Simulation summary

We ran OFR2 on the neutral v_Ni defect (next to 5 Si and 3 V) in Ni₂VSi₃ (R3m) (24-atom cell) and found that its near-Fermi-level density of states (DOS, window half-width ≈ 0.4 eV) is 0.514 states/eV per atom.
When the CuCo₄(101) surface (I4/m) (8.9 Å film) is calculated with SevenNet-l3i5 (machine-learned potential), the specific surface energy is 2.59 J m⁻².
We ran r2SCAN+D3(BJ) on a freestanding sheet of TiHfS₂Se₂ (C2/m) (4 layers) and found that its calculated direct band gap is 0.231 eV.
We ran LDA on the neutral V_O defect (next to 1 Ge and 3 Zn) in SnZn₄GeO₈ (C2/m) (28-atom cell, from the pure elements) (remark: doubtful: it includes the strain energy of another functional's geometry) and found that its E_f is 4.49 eV.
We ran HSE on Mo substituting for Ti (3-fold site) in Hf4Ti4C5 (R3m) (25% Mo) and found that its near-Fermi-level density of states (DOS, window half-width ≈ 0.4 eV) is 0.237 states/eV per atom.
When the AlRu₄Ti₃(100) surface (I4/mmm) (4.3 Å film) is calculated with r²SCAN, the near-Fermi-level density of states (DOS, window half-width ≈ 0.2 eV) is 0.832 states/eV per atom.
We ran HISS on the (010) surface of TaW3 (Immm) (4.5 Å film) and found that its work function φ is 4.83 eV.
When ZrTi6Sn4 (C2/m) is calculated with r²SCAN, the lattice constant a is 9.875 Å, the unit cell dimension b is 5.702 Å and the c is 8.205 Å.
When the CuAuYSi₂(100) surface (I4̄m2) (8.1 Å film) is calculated with r2SCAN+SOC, the work function φ is 4.08 eV.
When the Au_Cu defect in CuRu₂Ti₃ (P4/mmm) (1 in 4) is calculated with PET-OMat-S (machine-learned potential), the substitutional energy is -0.40 eV.
When Ru substituting for Pb in galena (PbS) (Fm-3m) (1 in 16) is calculated with HSE (remark: doubtful: it includes the strain energy of another functional's geometry), the substitutional energy is 2.20 eV.
We ran GAM on the ScYAs(101) surface (P4/nmm) (14.4 Å film) and found that its near-Fermi-level density of states (DOS, window half-width ≈ 0.2 eV) is 1.084 states/eV per atom.
When SnSrS₂ (Pmn2₁) is calculated with HISS, the calculated direct band gap is 1.065 eV and the harmonic mean of the directional hole effective masses is 0.167 m_0.
When Si substituting for Al in YAlGeO5 (Pbam) (1 in 4) is calculated with MACE-MPA-0 (machine-learned potential), the substitutional energy is 1.57 eV.
We ran BLYP on the neutral Li_Si defect in NiScLiSi (F4̄3m) (32-atom cell, from the pure elements) (remark: doubtful: it includes the strain energy of another functional's geometry) and found that its E_f is 2.72 eV.
When Bi₂Mn₂Ca (P2₁/m) is calculated with GGA-PBEsol (remark: not the ground state), the volume per atom is 23.5 Å^3/atom.
When Ir₂Cr₂TiHf₃ (I4mm) is calculated with r²SCAN (remark: doubtful), the density is 13.55 g/cc, the avg. NN distance r_NN is 2.752 Å, the lattice constant a is 4.511 Å, the c is 12.90 Å, the mean Hf–neighbor distance (14 nearest neighbors) is 2.962 Å and the mean Ti–neighbor distance (14 nearest neighbors) is 2.943 Å.
We ran r²SCAN on the Au₄Pd₄Hf(110) surface (I4/mmm) (12.2 Å film) and found that its avg. NN distance r_NN is 2.783 Å, its extent of the slab's atomic coordinates along the surface normal is 10.15 Å and its minimum interatomic distance is 2.745 Å.
We ran HISS on ZnNiPd₂Sc₄ (R3̄m) and found that its near-Fermi-level density of states (DOS, window half-width ≈ 0.4 eV) is 0.505 states/eV per atom.
We ran PBEsol+DMFT on NdNi2GeSb (P4/nmm) and found that its long-time d-shell moment in the paramagnet (maximum over sites) is 0.055 μ_B, its largest instantaneous d-shell magnetic moment is 0.983 μ_B and its quasiparticle mass enhancement is 1.199.
When the ZnCo₃(112̄0) surface (P6̄m2) (3.8 Å film) is calculated with r²SCAN, the work function φ is 4.34 eV.
We ran r²SCAN on Co₄IrRu₂ (Cm) and found that its near-Fermi-level density of states (DOS, window half-width ≈ 0.4 eV) is 1.032 states/eV per atom, its spin polarisation near the Fermi level is -29.96 % and its largest local spin magnetic moment μ_spin is 1.958 μ_B.
We ran r²SCAN on the neutral V_Al defect (site 2 of 2) in Al₂GaN₃ (P31m) (36-atom cell) and found that its largest local spin magnetic moment μ_spin is 0.487 μ_B.
When Re substituting for W in D019 WCo3 (P63/mmc) (1 in 6) is calculated with HSE12 (remark: doubtful: the cells may be in different spin or electronic states, so their differences needn't come from the stated change), the near-Fermi-level density of states (DOS, window half-width ≈ 0.4 eV) is 0.415 states/eV per atom, the spin polarisation near the Fermi level is 13.72 %, the net μ_spin per cell is 30.36 μ_B and the largest local spin magnetic moment μ_spin is 1.889 μ_B.
We ran HSE on the P_O defect (site 4 of 8) in Hf₄Ca₃SrO₁₂ (Pm) (1 in 24) and found that its lattice constant a is 5.659 Å, its unit cell dimension b is 8.318 Å, its c is 5.728 Å, its ⟨d⟩ from the doped site to its 4 NNs is 2.610 Å and its relative change in mean atomic volume is 3.969 %.
When Fe6Co2PdPtNi2 (Cm) is calculated with EAM (force field), the transverse elastic wave velocity in the polycrystal is 2.040 km/s and the Θ_D (elastic) is 300.3 K.
When a (100) surface slab of Ga₃ZnY (about 8 Å thick, with Sn for the outermost Ga) is calculated with r²SCAN (remark: doubtful), the near-Fermi-level density of states (DOS, window half-width ≈ 0.2 eV) is 0.317 states/eV per atom.
When the Bi_Ge defect in Ru₇Sc₄Ge₆ (Im3̄m) (1 in 12) is calculated with r²SCAN, the near-Fermi-level density of states (DOS, window half-width ≈ 0.4 eV) is 0.706 states/eV per atom.
When the (110) surface of RbScO2 (I-42d) (10.5 Å film) is calculated with r2SCAN+D3(BJ), the specific surface energy is 1.18 J m⁻².
We ran LDA on the W₅V₄(100) surface (I4/mmm) (9.2 Å film) (remark: doubtful: it includes the strain energy of another functional's geometry) and found that its specific surface energy is 3.92 J m⁻².
When AlB₅P₄As₂ (P3m1) is calculated with GFN1-xTB (tight binding), the calculated max. energy gap near E_F is 0.841 eV and the calculated E_LUMO − E_HOMO is 0.841 eV.
When the IrNaRb₂Cl₆(112̄0) surface (P3̄m1) (10.5 Å film) is calculated with GGA-PBEsol, the specific surface energy is 0.16 J m⁻².